Calculated properties

Formula  Symmetry  System  Theory  Remark  Result
SiGe  C2/m  +1.5% biaxial strain in the (100) plane, other dimensions held  PET-OMat-S (machine-learned potential)  -  total energy per atom referenced to zero strain 5.493 meV/atom; average in-plane stress (tensile positive) 2.579 GPa
W2MoSi6  C222, no. 21  +1.5% biaxial strain in the (100) plane  PET-OMAD-S (machine-learned potential)  -  total energy per atom referenced to zero strain 8.362 meV/atom; average in-plane stress (tensile positive) 6.490 GPa
potassium hexafluorohafnate  C2/c, no. 15  +2% biaxial strain in the (001) plane, other dimensions held  DFT-PBEsol  -  total energy per atom referenced to zero strain 2.999 meV/atom; average in-plane stress (tensile positive) 1.815 GPa
MgCd2ZnO4  Cm, no. 8  -1.5% uniaxial strain along [100]  DFT-PBEsol  -  total energy per atom referenced to zero strain 0.769 meV/atom; stress along the uniaxial loading direction (positive for tension) -1.135 GPa
TiZrGe  Cmcm  +1.2% biaxial strain in the (001) plane  r²SCAN+SOC  doubtful: it includes the strain energy of another functional's geometry  total energy per atom referenced to zero strain -1.625 meV/atom
YScGaN3  Imm2, no. 44  +3% biaxial strain in the (001) plane, other dimensions held  MACE-MPA-0+D3(BJ) (machine-learned potential)  -  total energy per atom referenced to zero strain 26.89 meV/atom; average in-plane stress (tensile positive) 11.49 GPa
Cd3Hg2S3Se2  R3m, no. 160  -1% biaxial strain in the (0001) plane  DFT-r2SCAN  -  total energy per atom referenced to zero strain 1.511 meV/atom; average in-plane stress (tensile positive) -0.900 GPa
zinc-blende cadmium telluride  -  +0.5% uniaxial strain along [001]  SCAN  -  total energy per atom referenced to zero strain 0.041 meV/atom; stress along the uniaxial loading direction (positive for tension) 0.128 GPa
KLaSn2O6  I-42m, no. 121  -2.25% biaxial strain in the (001) plane, other dimensions held  DFT-PBEsol  -  total energy per atom referenced to zero strain 16.39 meV/atom; average in-plane stress (tensile positive) -8.886 GPa
MgGeN2  P3m1  +3% biaxial strain in the (0001) plane, other dimensions held  DFT-r2SCAN  -  total energy per atom referenced to zero strain 22.89 meV/atom; average in-plane stress (tensile positive) 9.565 GPa
TiTa  Cmmm, no. 65  -2.4% uniaxial strain along [100]  EAM (force field)  -  total energy per atom referenced to zero strain 2.078 meV/atom; stress along the uniaxial loading direction (positive for tension) -1.514 GPa
strontium aluminum tantalate  P4/mmm, no. 123  -2% biaxial strain in the (001) plane  PET-MAD-S 1.6 (machine-learned potential)  -  total energy per atom referenced to zero strain 12.09 meV/atom; average in-plane stress (tensile positive) -8.420 GPa